compound  symmetry  theory  result
Ti8CuAg3  P4/mmm  r2SCAN  distance between the nearest titanium and copper atoms 2.69 Å; shortest Ti–Ti bond length 2.79 Å; distance between the nearest titanium and silver atoms 2.91 Å
Fr2TlFeO4  I-4  r2SCAN+U  mean net atomic charge of Fr from Bader analysis 0.85 e; mean net atomic charge of Tl from Bader analysis 1.42 e; mean net atomic charge of Fe from Bader analysis 1.79 e; mean net atomic charge of O from Bader analysis -1.23 e
MoO(PO4)  #9  r2SCAN+U  density-of-states mass of conduction electrons 2.8 m_e; Nc at 300 K 1.1e+20 cm⁻³; gap to the next-higher conduction band in the same spin channel 0.12 eV; hole effective mass mh* 8.2 m_e; DOS effective mass m*_DOS (holes) 11 m_e; effective valence band density of states (300 K) 8.8e+20 cm⁻³
V2PdPt3  #65  r2SCAN  PDOS(EF) of vanadium 3d orbitals per eV per atom of V 1.47; PDOS(EF) of palladium 4d orbitals per eV per atom of Pd 0.54; PDOS(EF) of platinum 5d orbitals per eV per atom of Pt 0.46
Co2CuGa3  P4/mmm  r2SCAN  D(EF) 0.30 per eV per atom
Y5Bi4Se  #87  r2SCAN+rVV10  unscreened Drude plasma energy 3.10 eV; energy of the lowest plasmon mode 0.81 eV; photon-energy span of the clear window above the plasmon 0.00 eV; solar absorptance αs (opaque) 61 %; luminous transmittance T_lum for a 10 nm thin film 33 %; hyperbolic spectral bandwidth Δ(ħω) 0.00 eV
C24H18N4O6PdS2  #2  r2SCAN+rVV10  volume per atom 10.7 Å³/atom
Ca2Ni4SnSb3  #115  r2SCAN  PDOS(EF) of calcium 3d orbitals per eV per atom of Ca 0.29; PDOS(EF) of nickel 3d orbitals per eV per atom of Ni 0.60; PDOS(EF) of tin 5s orbitals per eV per atom of Sn 0.10; PDOS(EF) of tin 5p orbitals per eV per atom of Sn 0.28; PDOS(EF) of antimony 5s orbitals per eV per atom of Sb 0.046; PDOS(EF) of antimony 5p orbitals per eV per atom of Sb 0.38
HfZr3N  Pm-3m  r2SCAN  elastic stiffness constant C11 219 GPa; elastic stiffness constant C12 103 GPa; elastic stiffness constant C44 93.2 GPa
NaAuThSe3  #63  r2SCAN+rVV10  hole effective mass along the a axis 0.36 m_e; hole eff. mass (c direction) 1.5 m_e; b-axis hole mass mh,b 48 m_e
Ca2PdPt3Ge4  #115  r2SCAN  real permittivity ε′ at 633 nm -12; ε2 at 633 nm 13
Ca10Al6Si13N30  #1  r2SCAN  effective electron mass along a direction 20° from [010] 0.89 m_e; electron effective mass me* at 20° from a 1.4 m_e